| Compound | Space group | Case | Functional | Remark | Result |
|---|---|---|---|---|---|
| homogeneous gas reaction in which InHF2 and SiH4 swap ligands to yield InH2F and SiH3F | - | - | transition-state theory with Eckart tunneling on PW6B95-D3(BJ)//ωB97X-D3(BJ) | not checked against measurements; overstated, as the saddle lies below the reactants | common logarithm of the high-pressure limiting rate coefficient in cm³ molecule⁻¹ s⁻¹ at 100 °C -13.2; common logarithm of the high-pressure limiting rate coefficient in cm³ molecule⁻¹ s⁻¹ at 200 °C -13.2; common logarithm of the high-pressure limiting rate coefficient in cm³ molecule⁻¹ s⁻¹ at 300 °C -13.1; common logarithm of the high-pressure limiting rate coefficient in cm³ molecule⁻¹ s⁻¹ at 400 °C -13.0 |
| trimethylsilylated α-cristobalite SiO2(101) (2.4 OSiMe3/nm², 2.4 OH/nm²) | - | Cl atom (bonded to Mo; accepting an H bond from O; one of 2 alike) of intact adsorbed MoCl5, adsorbed at a surface density of 0.61 × 10¹⁴ per cm² | r²SCAN ΔSCF on r²SCAN+rVV10 geometries | its lab check passed, but had no case like this; one of several forms of this termination | BE(Cl 2p3/2) relative to E_vac of the surface prior to adsorption (single-line experimental calibration) 203.72 eV |
| atomic H on mixed-terminated (Al/Co) CoAl(110) precovered with 5.5 AlCl species per nm² | - | periodic surface cell of 0.91 square nanometres | RPBE//rev-vdW-DF2 | the same calculation in rev-vdW-DF2 missed its lab check on clean surfaces | reaction energy of formation from gaseous H2 -0.64 eV; adsorption energy difference from the bare surface (positive if weaker) -0.04 eV |
| free-standing ZnO (100) thin film of 6 cation layers (body-centred tetragonal, P42/mnm) | - | planes indexed in a 5.5 × 5.5 × 3.3 Å lattice, (2×1) surface mesh, loading of 2 H2O/36 Å² on each face | r²SCAN+rVV10 | not checked against measurements | surface stress σ_s parallel to the 6.51 Å side of the cell (+ tensile, − compressive) 0.94 N/m; diagonal component of the surface stress tensor perpendicular to the 6.51 Å lattice vector (tension taken as positive) 2.65 N/m; abs. shear surface stress (along the 6.51 Å cell axis) 0.00 N/m |
| gaseous Ga(allyl) | - | name: (allyl)gallium | G0W0@ωB97X-D3(BJ)//ωB97X-D3(BJ) | not checked against measurements | BE of occupied level 8 (levels counted from the highest, degeneracies grouped) 18.5 eV; BE of occupied level 9 (levels counted from the highest, degeneracies grouped) 21.6 eV; BE of occupied level 10 (levels counted from the highest, degeneracies grouped) 25.4 eV; BE of occupied level 11 (levels counted from the highest, degeneracies grouped) 25.5 eV; BE of occupied level 12 (levels counted from the highest, degeneracies grouped) 25.7 eV |
| intralayer Al interstitial in free-standing monolayer 2H-MoSe2 | - | - | HSE06 | the same atoms are lower as another defect; its charges may be different centres; such values missed their lab check | (0/+) CTL above the VBM 0.36 eV; (0/+) CTL below the CBM 1.62 eV; (+1/0) charge transition level relative to the vacuum level -5.36 eV; (−/0) CTL above the VBM 1.05 eV; (−/0) CTL below the CBM 0.92 eV; (0/-1) charge transition level relative to the vacuum level -4.67 eV |
| bare Cu(111) | - | one impact of a neutral 25 eV F atom, incident along the normal, on a line that passes 0.71 Å from Cu at the top and 1.90 Å from Cu at the top, slab at 0 K, depths below the host's highest atom, negative above it | r²SCAN molecular dynamics | one trajectory, not a mean | potential energy change at 0.5 fs -1.97 eV; potential energy change at 4.3 fs -3.18 eV; potential energy change at 8 fs -3.27 eV; potential energy change at 12.1 fs 9.67 eV; potential energy change at 12.8 fs 11.19 eV; potential energy change at 17.7 fs -0.08 eV |
| Mg diffusion along the coincidence interface of Rh(111) with Al-terminated α-Al2O3(0001) | - | matched at 3:1 surface cells, rotated by 30°, Al2O3 strained by -2.2% and -2.2% | r2SCAN | this method missed its lab check; an idealized interface; the cell's two interfaces act on each other across the thin layer | vacancy-mediated migration barrier of substitutional Mg on Rh sites along [-101], as an Mg–vacancy pair 1.70 eV; vacancy-mediated migration barrier of substitutional Mg on Rh sites along [1-21], as an Mg–vacancy pair 1.70 eV; Mg interstitial(cy) migration barrier along [-101] 1.38 eV; Mg interstitial(cy) migration barrier along [1-21] 1.38 eV |
| O3* dissociation to O2* + O* on Cl/Ru(0001) with 5.9 Cl atoms/nm² | - | periodic surface cell of 1.02 square nanometres | harmonic transition-state theory on optB88-vdW//rev-vdW-DF2 | the same calculation in rev-vdW-DF2 missed its lab check on clean surfaces' barriers; an adsorbed state may be short-lived; it may split as it lands; no saddle, as the path falls straight to the products | lg(k_fwd/s⁻¹) at 200 °C 13.0; lg(k_fwd/s⁻¹) at 300 °C 13.1; lg(k_fwd/s⁻¹) at 400 °C 13.1 |
| single Zn atom adsorbed on Si(111) with a monolayer of F (one atop each top-layer Si atom) | - | - | transition-state theory on rev-vdW-DF2 | the same calculation in r2SCAN+rVV10 missed its lab check on barriers; an idealized termination; the prefactor is assumed, and may be tenfold off; only a scale, as the barrier is under 3 kT | hop frequency per pathway in the easiest direction at 25 °C 4.2e+12 s⁻¹; hop frequency per pathway in the easiest direction at 100 °C 5.7e+12 s⁻¹; hop frequency per pathway in the easiest direction at 250 °C 8.7e+12 s⁻¹; hop frequency per pathway in the easiest direction at 400 °C 1.2e+13 s⁻¹ |
| a regular C-C bond with added Cl near the interface of SiO2 on the polar faces of 4H-SiC (model 4) | - | 1.1 Å into the 4H-SiC from interface 1, the Si face, (0001), of 4H-SiC against SiO2 | HISS | one site in one model; the passivant doesn't stay bonded at the defect; its depth differs with its charge; not checked against measurements | Cl binding energy at fixed charge state q = -1 (free-atom reference, positive = bound) 2.92 eV; binding energy with respect to free atomic chlorine for a mid-gap Fermi level in 4H-SiC (positive means favourable) 0.08 eV; binding energy relative to an isolated Cl atom with the Fermi level at the conduction band minimum of 4H-SiC (positive = bound) 1.92 eV |
| Si2N2O | Cmc21 | sinoite structure, axes c < b < a, in shear on (001) along [110], other stresses relaxed | r2SCAN | - | separation of the silicon–nitrogen neighbours most extended by the load when sheared to 17.5% strain 1.749 Å; separation of the silicon–nitrogen neighbours most extended by the load when sheared to 21% strain 1.759 Å; separation of the silicon–nitrogen neighbours most extended by the load when sheared to 24.5% strain 1.769 Å; separation of the silicon–nitrogen neighbours most extended by the load when sheared to 26.2% strain 1.774 Å; separation of the silicon–nitrogen neighbours most extended by the load when sheared to 28% strain 1.780 Å; separation of the silicon–nitrogen neighbours most extended by the load when sheared to 28.9% strain 1.785 Å |
| 4H-SiC | - | Os_Si, 4H polytype, charge -1, spin 1/2, on the hexagonal site of Si, about Cs symmetry, nucleus: Si with 4 C at 1.87 to 1.90 Å, 3.09 Å from the atom with the most spin | DD-PBE0 on HSE06 geometries | the isotropic part lacks core polarization | A_iso(²⁹Si) -23.0 MHz; anisotropic ²⁹Si hyperfine constant b (A∥ = a + 2b) -1.38 MHz |
| reaction Rh(EtCp)(CO)2* → Rh(CO)2* + (EtCp)* on Rh(111) precovered with 10.2 H per nm² | - | periodic surface cell of 1.57 square nanometres | harmonic transition-state theory on RPBE//rev-vdW-DF2 | DFT didn't follow the whole path; may be too fast, as any rise to the separated fragments isn't counted | lg(k_fwd/s⁻¹) at 200 °C 2.4; lg(k_fwd/s⁻¹) at 300 °C 4.3; lg(k_fwd/s⁻¹) at 400 °C 5.7; log10 of the reactive sticking probability at 300 °C, assuming no blocking by the layer -5.3 |
| Si0.5Ge0.5(100)-(2×1), with one Cl on each dimer atom | - | etch step (*Si)2(*SiCl)GeCl + Cl(g) → (*Si)(*SiCl)GeCl2 + *Si• (Cl• breaking the Ge-Si back bond, from the Ge side), at a site where one Ge atom starts bonded to Cl at 2.16, Si at 2.40, Si at 2.41, Si at 2.46 Å, 1.22 nm² cell | r²SCAN+rVV10 | not checked against measurements; its electronic state is in doubt; one random arrangement of the alloy; without the halogen atom's spin-orbit coupling | ΔE_rxn (separated reactants → product) -1.29 eV |
| H_i in a-Ga2O3 | - | number of atoms: 180, sample index: 5 | HSE06 (relaxed in HSE06) + transition-state theory with r²SCAN prefactors | a learned potential made the glass; the activation energy is too high, to judge by measurements | log D_0 (base 10, D_0 in cm²/s) from the Arrhenius relation D = D_0 exp(-E_a/kT), q = +1, 100 to 400 °C -1.5 |
| amorphous In-Ga-Zn oxide (In:Ga:Zn = 2:3:1) | - | In atom (with a share of the trapped electrons; neighbours O at 2.12, 2.25, 2.26 and 2.37 Å; nearest metal Ga at 2.51 Å; 3.59 Å from the defect) at interstitial H (charge -1; as a hydroxyl; nearest metals Zn at 2.3 Å, Zn at 2.4 Å, In at 2.6 Å, Ga at 2.6 Å and Ga at 2.7 Å) | r²SCAN ΔSCF | not checked against measurements; a learned potential made the glass; metals trap two of the electrons, and in HSE06 such forms are almost never as stable as charge +1; includes a lasting rearrangement of the glass; without the cell's charged background, about 0.2 eV higher per unit of positive charge | XPS chemical shift ΔE_b of the In 3d level relative to its mean in the defect-free film -0.34 eV |
| 2H-WSe2 | - | N_Se–N_Se pair, 2H polytype, at the measured lattice, charge 0, Cs symmetry, local vibrational mode: the 6th highest of 8 | r2SCAN | - | fraction of the mode's kinetic energy on the other of the two defect N atoms 0.81; kinetic energy distribution (KED) fraction for one of the two N atoms in the defect 0.15; polar angle θ of the displacement relative to c (other N of the two in the defect) 81 ° |
| indium substituting for hafnium near the interface of amorphous HfO2 on amorphous In2O3 | - | 2.2 Å from interface 1 in a-HfO2, coordinated by 6 O | HSE06 | one site in one model; a metastable level; involves a charge at which the stack's own anions bond to each other; this method missed its lab check; includes rebonding | ΔQ = (Σ m_i ΔR_i²)^½ between charge states +1 and 0 10.4 amu^½ Å |
| hydroxylated hexagonal La2O3(0001) surface with 10.0 OH/nm² | - | band of the bend of OH bonded to Hf and two La (the highest in wavenumber of 3 such; one mode per cell) at the reacting site before the step O-H* + O-HfCl3* → (O)2HfCl2* + HCl (earlier: HfCl4 binds at O-H and loses Cl as HCl), slab model with a cell area of 1.2 nm² | rev-vdW-DF2 | not checked against measurements; one of several forms of this termination | infrared intensity per cell for polarization perpendicular to the surface 60 km/mol |
| AlN(10-10) surface with each top-layer Al capped by one OH and each top-layer N by one H | - | band of the antisymmetric Si-C stretch of CH3 bonded to Si (mixed with the rock of CH3 bonded to Si; 2 modes per cell) at the reacting site after the step O-H* + SiMe3(NMe2) → O-SiMe3* + HNMe2, slab model with a cell area of 0.9 nm² | r²SCAN+rVV10 | the product may have lower forms | lowest harmonic frequency in the band 668 cm⁻¹; upper end of the band's harmonic frequency range 688 cm⁻¹ |
| CoCp2 adsorbed on Co/Si-terminated CoSi(100) precovered with 10.2 H per nm² | - | periodic surface cell of 1.56 square nanometres | rev-vdW-DF2 | this method missed its lab check on clean surfaces; includes a transfer of charge that depends on the cell, and is probably overstated; it binds differently on the clean surface | adsorption energy difference from the bare surface (positive if weaker) 0.18 eV |
| clean Ir(111) | - | ordered monolayer of the thiol C11H24S (R-SH → RS* + ½ H2, R = undecyl), 3.93 molecules per square nanometre, with 1 in the computational cell | r²SCAN+rVV10 on rev-vdW-DF2 geometries | not checked against measurements; a thicker slab probably binds a little more strongly | grafting energy per molecule from the vapour onto the ungrafted surface (favourable when negative) -2.84 eV |
| R3m-structured InGaZnO4 with 4.9×10²⁰ Ta atoms per cubic centimeter in place of 4% of its In atoms | - | crystalline, separate Ga and Zn layers, periodic dopants (q = 0), undoped r2SCAN cell, w/o SOC | r2SCAN | not checked against measurements | avg. energy of the Ta d level in the CB (vs. VBM) 3.47 eV; lower edge of the Ta d level in the conduction band relative to the VBM 3.27 eV; energy above the valence band edge of the top of the Ta d level in the conduction band 3.69 eV; occupancy of the Ta d level in the conduction band 0.0 %; percentage tantalum character of the resonant Ta d level in the conduction band 54 % |